DFT results

crystal  symmetry  case  theory  remark  result
SiH2CH3 adsorbed on Si-terminated NbSi2(10-12) precovered with 16.9 Nb per nm²  -  surface cell area 1.53 nm²  RPBE//rev-vdW-DF2  the same calculation in rev-vdW-DF2 missed its lab check on clean surfaces; the surface itself rearranges; the layer rearranges into a lower form than its reference; an adsorbed state may be short-lived; the layer is metastable  formation energy relative to CH4(g), SiH4(g) and H2(g) -1.16 eV; E_ads − E_ads(clean surface), positive if weaker -1.09 eV
antipolar orthorhombic (Pbca) ZrO2 with Se on 6.25% of the anion sites  -  stress-free, Zr32O60Se4 cell  PBEsol  not checked against measurements  relative energy with respect to the ferroelectric Pca2_1 phase 0.8 meV per formula unit
amorphous multicomponent oxide with In, Ga and Zn cations in a mole ratio of 5:1:3  -  O atom (neighbours Zn at 1.93 Å (which has 4 O), Zn at 1.98 Å (4 O), Zn at 2.00 Å (4 O), In at 2.35 Å (5 O); 3.05 Å from the defect) at an O vacancy holding one H (charge +1; as H on metal; the missing O was bonded to 3 In and 1 Zn; nearest metals Zn at 1.9 Å, In at 2.1 Å, In at 2.2 Å, In at 2.8 Å and Zn at 3.0 Å)  HSE06 ΔSCF on r²SCAN geometries  not checked against measurements; a learned potential made the glass; without the cell's charged background, about 0.2 eV higher per unit of positive charge  XPS chemical shift ΔEb of the O 1s level relative to its mean in the defect-free film -0.37 eV
amorphous multicomponent oxide with In, Ga and Zn cations in a mole ratio of 2:1:3  -  Zn atom (bonded to 4 O; 3.33 Å from the defect) at interstitial H (charge +1; as a hydroxyl; nearest metals In at 2.6 Å, Ga at 2.6 Å, In at 2.7 Å, In at 3.1 Å and In at 3.2 Å)  r2SCAN  such values missed their lab check; a learned potential made the glass; includes a lasting rearrangement of the glass; the sign means little, as η is near 1  C_Q (e²qQ/h) of ⁶⁷Zn -24.3 MHz; electric field gradient asymmetry parameter 0.94
a-GaZnO (Ga:Zn = 1:5)  -  O atom (neighbours Ga at 1.82 Å (which has 4 O), Zn at 1.99 Å (4 O), Zn at 2.07 Å (4 O), Zn at 2.10 Å (4 O)), quenched structure 5, no defects, broadening of 1 eV, energy axis shifted so the ZnO peak matches experiment  LAK with a full core hole on r²SCAN geometries  such values missed their lab check; a learned potential made the glass  X-ray absorption onset E_onset at the O K edge (0.25 Mb criterion) 532.38 eV; E_centroid (O K-edge XAS, 528–548 eV) 538.67 eV; O K-edge XAS peak position (1st of 3 peaks) 534.8 eV; O K-edge photoabsorption peak location (no. 2 of 3) 538.2 eV; O K-edge photoabsorption peak location (no. 3 of 3) 545.7 eV
alpha-Al2O3  R-3c  C on O's site next to Si on Al's site, charge +1, C1 symmetry, atom: the defect's Si, with 5 O and 1 C as neighbours  r2SCAN  -  Einstein wavenumber ν̃_E in the stiffest direction with the remaining atoms held fixed 632 1/cm; ν̃_E (intermediate-stiffness axis, all other atoms fixed) 472 1/cm; Einstein wavenumber along the softest principal axis (all other atoms fixed) 441 1/cm
ordered Mg0.125Zn0.875Se  F-43m  boron-on-selenium substitution (BSe), ordered alloy, 16e Wyckoff site, 4-fold Zn coordination, average bond length 2.47 Å  DD-RSH-CAM  -  zero-phonon line (ZPL) for electron capture at q = 0 1.65 eV; Franck–Condon shift for electron capture at charge 0 0.53 eV; average phonon energy for electron capture in charge state 0 31 meV; lower-bound estimate of the Huang–Rhys parameter S for electron trapping in charge state 0 17.0; classical electron capture barrier for charge state 0 0.59 eV; emission peak energy for radiative electron capture in charge state 0 1.12 eV
amorphous In-Ga-Zn oxide (In:Ga:Zn = 3:1:2)  -  hydroxyl's H at interstitial H (charge -1; with two electrons trapped on metals)  HSE06 on r²SCAN geometries  such values missed their lab check, which had only other elements; a learned potential made the glass; most sites may ionize in a larger cell; some sites aren't minima in HSE06; some sites include a lasting rearrangement of the glass; most sites are probably less stable than at charge +1  size of the quadrupole coupling C_Q of ²H (mean over the 3 sites where its O is bonded to 1 In, 1 Ga and 1 Zn) 0.237 MHz; ²H nuclear quadrupole coupling constant C_Q for H on O coordinated to 1 In and 2 Zn (mean absolute value, 3 sites) 0.253 MHz
α-germanium  -  cobalt at an interstitial site (Co_i), at the measured lattice, charge +1, spin 1, about Td symmetry, nucleus: Co with 10 Ge at 2.52 to 2.85 Å, part of the defect and with the most spin  PBEsol on HSE06 geometries  not checked against measurements  quadrupolar coupling constant CQ of ⁵⁹Co 0.00 MHz
dimolybdenum carbide  Pbcn  silver-on-molybdenum substitution (AgMo), Δμi ≤ 0 and vacancy E_f ≥ 0 as the only bounds on the rich limits, no limits from other compounds  PBEsol on r²SCAN geometries  not checked against measurements  defect formation energy of dissolved Ag, Mo-rich chemical potentials, bulk Ag reference 2.87 eV; defect formation energy of dissolved Ag, C-rich chemical potentials, bulk Ag reference 2.57 eV
α-cristobalite SiO2(101) with 4.9 single silanols per nm²  -  band of the antisymmetric C-H stretch of CH3 bonded to Ga (4 modes per cell) at the reacting site after the step O-SiMe3* + GaMe3 → O-GaMe2* + SiMe4 (earlier: SiMe3(NMe2) binds at O-H and loses NMe2 as HNMe2), 1.6 nm² cell  PBEsol  not checked against measurements; the product may have lower forms  IR band intensity per simulation cell (electric field along the surface normal) 5.4 km/mol
AlH3(N(CH3)3) adsorbed on Al-terminated RuAl(100) precovered with 3.1 (Cp) per nm²  -  1.61 nm² cell  optB88-vdW//rev-vdW-DF2  the same calculation in rev-vdW-DF2 missed its lab check on clean surfaces; the clean surface's cell may differ in width  E_ads − E_ads(clean surface), positive if weaker 0.79 eV
a-InGaO (In:Ga = 2:1)  -  O atom (neighbours Ga at 2.03 Å (which has 5 O), In at 2.08 Å (4 O), In at 2.14 Å (6 O); 2.39 Å from the defect) at an O vacancy (charge +2; the missing O was bonded to 4 In; nearest metals In at 2.2 Å, In at 2.4 Å, In at 2.6 Å, In at 2.7 Å and In at 3.5 Å), broadened by 1 eV, energy scale aligned to the experimental peak of ZnO  r²SCAN with a full core hole  not checked against measurements; a learned potential made the glass  maximum cross-section σ_max of the 1st of 4 O K-edge absorption peaks 0.87 Mb; σ_abs at O K-edge peak 2 of 4 0.73 Mb; oxygen K-edge X-ray absorption cross section at peak 3 of 4 0.74 Mb; O K-edge absorption cross section at the 4th of 4 peaks 0.58 Mb
HBr surface species on tetragonal MoSi2(110) with Mo and Si in the outermost layer  -  -  optB88-vdW//rev-vdW-DF2  the same calculation in rev-vdW-DF2 missed its lab check on binding energies  harmonic ΔG_ads at 200 °C, 10 Pa 0.43 eV; harmonic ΔG_ads at 300 °C, 10 Pa 0.64 eV; harmonic ΔG_ads at 400 °C, 10 Pa 0.85 eV
SiHCl2–Cl bond-breaking step SiHCl3* → SiHCl2* + Cl* on Si-terminated Mo3Si(110) with 3.7 PF3 nm⁻² preadsorbed  -  surface cell area 1.35 nm²  harmonic transition-state theory on RPBE//rev-vdW-DF2  a lower path, on which other bonds change too, may exist  lg(k_rev/s⁻¹) at 300 °C, site-normalised, unit coverages 5.0
silicon carbide  P63mc  F on C's site at the Si core of the basal 90° Shockley partial, 4H polytype, Burgers vector 1/3⟨1-100⟩, line along ⟨11-20⟩, glide plane (0001), core structure: glide set, with the single-period reconstruction, one defect per 12.3 Å of line  r2SCAN  not checked against measurements  +1/0 charge-state transition energy at the dislocation core, referenced to the bulk valence band edge 1.72 eV; 0/-1 charge-state transition energy at the dislocation core, referenced to the bulk valence band edge 1.81 eV; charge transition level ε(+3/+1) in the bulk, relative to the VBM 0.74 eV; charge transition level ε(+1/0) in the bulk, relative to the VBM 2.42 eV; charge transition level ε(0/-1) in the bulk, relative to the VBM 2.60 eV
reaction NiCp2* → Ni(cyclo[CCHCHCHCH])(Cp)* + H* on Ni/Si-terminated NiSi(111) precovered with 2.6 N(CH3)2 per nm²  -  surface cell area 1.54 nm²  harmonic transition-state theory on optB88-vdW//rev-vdW-DF2  the same calculation in rev-vdW-DF2 missed its lab check on clean surfaces' barriers; any barrier to entering the layer is left out; may be too fast, as any rise to the separated fragments isn't counted  log10(reaction probability per collision from the gas) at 300 °C, site blocking by the layer ignored -0.1
loss of one Cl atom from adsorbed Al(C2H5)Cl2 to the surface, forming Al(C2H5)Cl* and Cl*, on Al-terminated Ni2Al3(10-11)  -  -  harmonic transition-state theory on RPBE//rev-vdW-DF2  -  decadic logarithm of the forward rate coefficient in s⁻¹ at 200 °C 9.5; decadic logarithm of the forward rate coefficient in s⁻¹ at 300 °C 10.1; decadic logarithm of the forward rate coefficient in s⁻¹ at 400 °C 10.6; lg(k_rev/s⁻¹) at 300 °C, site-normalised, unit coverages 10.6; log₁₀ of the surface reaction probability per collision from the gas phase at 300 °C 0.0
gaseous CoH(cod)  -  name: (1,5-cyclooctadiene)hydridocobalt  ωB97M-V//ωB97X-D3(BJ)  a ground state's spin is unsure  Co 3d contribution to the orbital from which the electron is removed in vertical ionisation 92 %; r_rms of the orbital vacated on vertical ionisation 0.9 Å
reaction Sc(Me-amd)2* → Sc(Me-amd)* + Me-amd* on Sc/Si-terminated ScSi(010) (axes c < a < b)  -  Me-amd: N,N'-dimethylacetamidinate  rev-vdW-DF2  the saddle has no imaginary mode on a rigid slab; the barrier may be too low, as DFT didn't follow the whole path; the saddle is mainly another motion than the bond's breaking  Sc-N bond length in the transition state (breaking bond) 3.51 Å; q_Bader(ads) at the TS -1.50 e; zero-point vibrational energy correction to the forward reaction barrier -0.03 eV
TiSi2  Cmcm  Ru migration by the vacancy mechanism, on Ti's site, paired with a vacancy of Ti, axes a < c < b  optB86b-vdW on r²SCAN geometries  not checked against measurements; an upper bound; activation energies built on it missed their lab check  migration energy along [100] 4.18 eV; in-plane (010) migration barrier, upper bound 4.68 eV; energy of the highest solute–vacancy exchange transition state above the lowest-energy solute–vacancy pair 3.53 eV
V_O–2F complex near the interface of m-HfO2(001) on a-SiO2  -  0.7 Å from interface 1, on the monoclinic HfO2 side  HISS  one site in one model; not checked against measurements  passivation reaction energy (negative if exothermic) exchanging atoms with F2 molecules (Fermi level at mid-gap of monoclinic HfO2) -7.94 eV; passivation reaction energy (negative if exothermic) from 2 HF, releasing H2 (Fermi level at mid-gap of monoclinic HfO2) -1.86 eV
amorphous-phase Hf2Si2O5N2  -  one N2 molecule, most favorable site in one cell, center to nearest glass atom 2.4 Å before insertion, shortest contact after insertion 2.51 Å for N–Hf  rev-vdW-DF2 on r²SCAN+rVV10 geometries  not checked against measurements; a learned potential made the glass  incorporation energy relative to the isolated gas species (negative if bound) 0.17 eV
4H-SiC (P63mc) with V on 1.56% of the Si sites (7.6×10²⁰ cm⁻³)  -  periodic array of neutral dopants, site beside 4 C (quasi-cubic), at the undoped r2SCAN lattice, site symmetry m, no spin-orbit coupling  HSE06 on r²SCAN geometries  not checked against measurements  computed intrinsic band gap of the host material 3.136 eV
GaN(0001), with OH on three in four of the top Ga atoms and H2O on the rest  -  reaction O-H* + WF6 → O-WF5* + HF (first ligand exchange), 1.05 nm² surface cell  transition-state theory on RPBE//r²SCAN+rVV10  r2SCAN+rVV10 missed its lab check on barriers; a higher saddle may lie on the way; other bonds change too; the polar slab has an unscreened field  log₁₀ of the rate of crossing the barrier from the gas, per free site, in s⁻¹, at p = 1 Torr and T = 200 °C -10.8; log₁₀ of the rate of crossing the barrier from the gas, per free site, in s⁻¹, at p = 1 Torr and T = 300 °C -8.9; log₁₀ of the rate of crossing the barrier from the gas, per free site, in s⁻¹, at p = 1 Torr and T = 400 °C -7.5
O interstitial near the a-Al2O3/β-Ga2O3(-201) interface  -  4.2 Å into the β-Ga2O3 from interface 1, bonded to 2 O at charge +2, bonded to 3 Ga at charge -2  r2SCAN  one site in one model; its depth differs with its charge; the same calculation in HSE06 missed its lab check  spacing of the (q/q−1) and (q+1/q) charge transition levels, U_eff = ε(q/q−1) − ε(q+1/q), at q = 0 1.69 eV
loss of one H atom from adsorbed CH3CH to the Hf/N-terminated HfN(100) surface, leaving CH3C* and H*  -  -  harmonic transition-state theory on RPBE//rev-vdW-DF2  -  decadic logarithm of the forward rate coefficient in s⁻¹ at 200 °C -3.7; decadic logarithm of the forward rate coefficient in s⁻¹ at 300 °C -0.8; decadic logarithm of the forward rate coefficient in s⁻¹ at 400 °C 1.2; lg(k_rev/s⁻¹) at 300 °C, site-normalised, unit coverages 4.6
amorphous multicomponent oxide with In, Ga and Zn cations in a mole ratio of 1:2:1  -  O atom (neighbours Ga at 1.81 Å (which has 4 O), In at 2.07 Å (4 O), In at 2.42 Å (6 O); 2.03 Å from the defect) at an O vacancy (charge +2; the missing O was bonded to 1 In and 2 Ga; nearest metals Ga at 2.0 Å, In at 2.4 Å, Ga at 3.0 Å, Ga at 3.1 Å and Ga at 3.2 Å), broadened by 1 eV, energy scale aligned to the experimental peak of ZnO  r²SCAN with half a core hole  such values missed their lab check; a learned potential made the glass  X-ray absorption onset E_onset at the O K edge (0.25 Mb criterion) 531.31 eV; E_centroid (O K-edge XAS, 528–548 eV) 538.39 eV; O K-edge XAS peak position (1st of 4 peaks) 533.2 eV; O K-edge photoabsorption peak location (no. 2 of 4) 536.1 eV; O K-edge photoabsorption peak location (no. 3 of 4) 538.4 eV; E_peak (O K-edge XAS, peak 4 of 4) 543.8 eV
O-covered Ir(111) (0.25 ML, fcc sites, 2×2)  -  surface Ir atom (bonded to 9 Ir, and to Si of the adsorbate; 1.2 Å below the adsorbate-free surface's top heavy atom) beside reacted SiBr4 (split into Br2Si (on Ir and O) and 2 × Br (on Ir)), areal coverage of 0.98 per square nanometer  r²SCAN+rVV10  other products may be lower  shortest Ir–Ir bond length 2.66 Å; longest Ir–Ir bond 2.75 Å; surface–adsorbate Ir–Si bond length 2.33 Å
reaction Al(N(CH3)2)(Me-amd)* → Al(N(CH3)2)* + Me-amd* on Al/Cu-terminated η2-CuAl(001) (axes b < c < a)  -  Me-amd: N,N'-dimethylacetamidinate  r²SCAN+rVV10//rev-vdW-DF2  the same calculation in rev-vdW-DF2 missed its lab check; the saddle has no imaginary mode on a rigid slab; DFT didn't follow the whole path  barrier height from the adsorbed reactant to the transition state 1.05 eV
antipolar orthorhombic (Pbca) HfO2 with Sr on 6.25% of the cation sites and compensating vacancies on 3.12% of the O sites  -  clamped to the polar phase's (001) plane at +2% biaxial strain, in its own lowest orientation, one quasi-random Hf30Sr2O62 cell  PBEsol  not checked against measurements  shortest edge length of the pseudo-cubic unit cell 4.962 Å; middle pseudocubic lattice parameter 5.123 Å; largest of the three pseudocubic cell lengths 5.359 Å
RhH(CO)3 + CH3OH → RhH2(CH3O)(CO)3 (gas phase, oxidative addition)  -  -  transition-state theory with Eckart tunneling on PBE0-D3(BJ)//ωB97X-D3(BJ)  the same calculation in ωB97M-V missed its lab check on rates; may be far slower at low pressure  log₁₀ of the second-order rate constant (cm³ molecule⁻¹ s⁻¹) in the infinite-pressure limit at 100 °C -35.9; log₁₀ of the second-order rate constant (cm³ molecule⁻¹ s⁻¹) in the infinite-pressure limit at 200 °C -31.4; log₁₀ of the second-order rate constant (cm³ molecule⁻¹ s⁻¹) in the infinite-pressure limit at 300 °C -28.4; log₁₀ of the second-order rate constant (cm³ molecule⁻¹ s⁻¹) in the infinite-pressure limit at 400 °C -26.3